Simulation summary

crystal, case, theory, remark, result
O vacancy that has trapped two H in amorphous In–Ga–Zn oxide of composition In:Ga:Zn = 2:3:1, mean over sites, r2SCAN, a learned potential made the glass; not checked against measurements, "reaction energy per H for filling the vacancy from H2 gas (negative = favorable), charge state 0 when empty and 0 when filled, Fermi level at the CBM 0.21 eV; reaction energy per H for filling the vacancy from H2 gas (negative = favorable), charge state +2 when empty and 0 when filled, Fermi level at the CBM 0.25 eV"
V_O+H complex in a-GaZnO with Ga:Zn = 2:1, mean over sites, r2SCAN, a learned potential made the glass; not checked against measurements, "reaction energy per H for filling the vacancy from H2 gas (negative = favorable), charge state 0 when empty and +1 when filled, Fermi level at the CBM -0.16 eV; reaction energy per H for filling the vacancy from H2 gas (negative = favorable), charge state +2 when empty and +1 when filled, Fermi level at the CBM -0.71 eV"
O vacancy that has trapped two H in amorphous In–Ga–Zn oxide of composition In:Ga:Zn = 1:1:2, mean over sites, r2SCAN, a learned potential made the glass; not checked against measurements, "reaction energy per H for filling the vacancy from H2 gas (negative = favorable), charge state 0 when empty and 0 when filled, Fermi level at the CBM 0.13 eV; reaction energy per H for filling the vacancy from H2 gas (negative = favorable), charge state +2 when empty and 0 when filled, Fermi level at the CBM 0.07 eV"
"two H on one O site, (2H)_O, in amorphous InGaZnO4 with a low density of 4.75 g/cm³", mean over sites, DD-PBE0, a learned potential made the glass; not checked against measurements, "reaction energy per H for filling the vacancy from H2 gas (negative = favorable), charge state 0 when empty and 0 when filled, Fermi level at the CBM 0.07 eV; reaction energy per H for filling the vacancy from H2 gas (negative = favorable), charge state +2 when empty and 0 when filled, Fermi level at the CBM -0.96 eV"
an O vacancy holding two H in amorphous In-Ga oxide (In:Ga = 1:1), mean over sites, DD-PBE0, a learned potential made the glass; not checked against measurements, "reaction energy per H for filling the vacancy from H2 gas (negative = favorable), charge state 0 when empty and 0 when filled, Fermi level at the CBM 0.04 eV; reaction energy per H for filling the vacancy from H2 gas (negative = favorable), charge state +2 when empty and 0 when filled, Fermi level at the CBM -0.39 eV"
one H substituting for O in amorphous In-Ga-Zn oxide (In:Ga:Zn = 2:1:2), mean over sites, HISS, a learned potential made the glass; not checked against measurements, "reaction energy per H for filling the vacancy from H2 gas (negative = favorable), charge state 0 when empty and +1 when filled, Fermi level at the CBM -0.38 eV; reaction energy per H for filling the vacancy from H2 gas (negative = favorable), charge state +2 when empty and +1 when filled, Fermi level at the CBM -1.01 eV"
V_O+H complex in a-InZnO with In:Zn = 1:1, mean over 6 sites with 1 In + 3 Zn around the site, HSE06, a learned potential made the glass; not checked against measurements, "reaction energy per H for filling the vacancy from H2 gas (negative = favorable), charge state 0 when empty and +1 when filled, Fermi level at the CBM -0.78 eV; reaction energy per H for filling the vacancy from H2 gas (negative = favorable), charge state +2 when empty and +1 when filled, Fermi level at the CBM -0.21 eV"
one H substituting for O in amorphous In-Ga-Zn oxide (In:Ga:Zn = 10:1:1), mean over sites, DD-PBE0, a learned potential made the glass; not checked against measurements, "reaction energy per H for filling the vacancy from H2 gas (negative = favorable), charge state 0 when empty and +1 when filled, Fermi level at the CBM -0.29 eV; reaction energy per H for filling the vacancy from H2 gas (negative = favorable), charge state +2 when empty and +1 when filled, Fermi level at the CBM -0.34 eV"
an O vacancy holding one H in amorphous In-Ga oxide (In:Ga = 2:1), mean over sites, HISS, a learned potential made the glass; not checked against measurements, "reaction energy per H for filling the vacancy from H2 gas (negative = favorable), charge state 0 when empty and +1 when filled, Fermi level at the CBM -0.51 eV; reaction energy per H for filling the vacancy from H2 gas (negative = favorable), charge state +2 when empty and +1 when filled, Fermi level at the CBM -0.37 eV"